Simulation summary

crystal  space group  case  functional  remark  result
AlB4N4P  R3m  +1.5% equibiaxial strain in (0001)  DFT-PBE  -  D(E) averaged from about 0.2 eV below to about 0.2 eV above E_F 0.026 states/eV per atom; elastic strain energy 5.802 meV per atom; direction-averaged in-plane stress σ_ip (positive for tension) 7.826 GPa
CaGa2Al2 intermetallic  Imm2  -  DFT-PBEsol  -  E_form -0.29 eV atom⁻¹
PtHg2GaPb2 intermetallic  R-3m  +3% [0001]/[11-20] shear strain  DFT-PBE  -  D(E) averaged from about 0.2 eV below to about 0.2 eV above E_F 0.380 states/eV per atom; elastic strain energy 0.969 meV per atom; shear stress σ_s 0.404 GPa
PbCaFeNbO6  F-43m  -  DFT-HSE06  not the ground state  largest local magnetic moment (spin contribution) 4.070 μB
ScCl3  -  sheet  DFT-PBEsol  -  a-axis lattice constant 6.355 angstrom; mean distance to the closest neighbouring atom 2.477 angstrom; thickness between the outermost atoms 2.837 angstrom
lead mercury tin telluride Pb2HgSn2Te5  P4mm  under 2 GPa  LDA+SOC  -  D(E) averaged from about 0.2 eV below to about 0.2 eV above E_F 0.345 states/eV per atom
Nb3Ru2Al7  Fmmm  -  r²SCAN+rVV10  doubtful: it includes the strain energy of another functional's geometry  E_form -0.29 eV atom⁻¹
AlBN2  P3m1  under 10 GPa  DFT (LDA)  -  computed band gap 3.89 eV
In6AlP5As2  R3m  +1.5% equibiaxial strain in (0001)  DFT-PBEsol  -  elastic strain energy 4.433 meV per atom; direction-averaged in-plane stress σ_ip (positive for tension) 1.942 GPa
GeBiSbTe4  -  two-dimensional crystal, biaxial strain ε_∥ = +1%  r²SCAN+rVV10  doubtful  valence band maximum below the vacuum level 4.94 eV
alpha-Ga4GeO8  C2/m  +2.25% [010]/[001] shear strain  HSE06@PBE  -  computed band gap 4.08 eV
GeSiN2O  P21  -  DFT-PBEsol  -  average volume per atom 13.0 Å^3/atom
SiSn  P3m1  -  DFT-PBEsol  -  E_form 0.17 eV atom⁻¹
tantalum carbide Ta3C2  R3m  -  PET-OMAD-S (machine-learned potential)  -  Hill shear modulus 85.08 GPa; VRH-averaged elastic modulus E 229.1 GPa; elastic tensor component C11 415.8 GPa; elastic tensor component C12 129.7 GPa; elastic tensor component C13 174.5 GPa; elastic tensor component C33 450.5 GPa
TiTa2Co9 intermetallic  P4/mmm  under 10 GPa  PET-OMat-S (machine-learned potential)  -  average volume per atom 11.3 Å^3/atom
Zr2V2GeSi  P4mm  -  SevenNet-l3i5 (machine-learned potential)  -  elastic tensor component C44 55.54 GPa